Q: What does r2SCAN+rVV10 give for a single Mo adatom on the Cu(100) surface whose outermost layer is one-quarter Al (remark: the added element's arrangement is assumed)?
A: The energy change on exchange with a surface atom is -0.691 eV.